Calculated properties

Calculations on C1 Ni1 Si1 (F-43m) with BLYP yield an electronic density of states near the Fermi level (within about 0.2 eV) of 0.341 states/eV per atom and a Fermi velocity averaged over the Fermi surface of 5.171 10⁵ m/s.
Calculations on Mo1 N2 V1 (P6_3/mmc) with GGA-PBEsol yield an electronic density of states near the Fermi level (within about 0.2 eV) of 0.424 states/eV per atom.
Calculations on ZrCl3 (zirconium trichloride) (P6_3/mcm) (+0.75% uniaxial strain parallel to [1-100]) with LDA (remark: doubtful) yield an electronic density of states near the Fermi level (within about 0.2 eV) of 0.374 states/eV per atom.
Calculations on Ag1 Au2 Sn1 (Pmm2) (+2.4% uniaxial strain parallel to [010]) with LDA yield an electronic density of states near the Fermi level (within about 0.2 eV) of 0.301 states/eV per atom.
With GGA-PBEsol, we obtain for Bi2 Fe1 O6 Ru1 (R3) (-0.5% isotropic strain within the (0001) plane) an electronic density of states near the Fermi level (within about 0.2 eV) of 0.675 states/eV per atom, a degree of spin polarisation around E_F of 23.01 %, a largest on-site spin moment of 3.596 μ_B, an E(ε) − E(0) of 0.449 meV per atom and a direction-averaged in-plane stress σ_ip (positive for tension) of -1.156 GPa.
Calculations on Bi1 Cu1 Te2 (R-3m) with r²SCAN yield an electronic density of states near the Fermi level (within about 0.2 eV) of 0.271 states/eV per atom and a Fermi velocity averaged over the Fermi surface of 5.887 10⁵ m/s.
With GGA-PBE, we obtain for Ge1 Mo1 Si3 Ta1 (Amm2) (+1.5% isotropic strain within the (001) plane) an electronic density of states near the Fermi level (within about 0.2 eV) of 0.264 states/eV per atom.
Calculations on Co1 Cu1 (Cmmm) with PW91 yield an electronic density of states near the Fermi level (within about 0.2 eV) of 0.901 states/eV per atom, a degree of spin polarisation around E_F of -64.27 % and a largest on-site spin moment of 1.640 μ_B.
Calculations on a sheet of NbW2S5Se with rSCAN yield an electronic density of states near the Fermi level (within about 0.2 eV) of 0.345 states/eV per atom.
With GGA-PBEsol, we obtain for Al1 Se6 Si2 (C222) an electronic density of states near the Fermi level (within about 0.2 eV) of 0.670 states/eV per atom.
With GGA-PBE, we obtain for TaNbCN (Pmm2) (on the lattice of TaWCN) an electronic density of states near the Fermi level (within about 0.2 eV) of 0.514 states/eV per atom and a Fermi velocity averaged over the Fermi surface of 3.865 10⁵ m/s.
With GGA-PBEsol, we obtain for Ge1 Si1 Sn1 (Imm2) (remark: doubtful) an electronic density of states near the Fermi level (within about 0.2 eV) of 0.072 states/eV per atom.